CdPb₃Se₂Te₂ [R3m, rhombohedral] was studied in SevenNet-0 (machine-learned potential), where its volume equals 30.9 Å³/atom.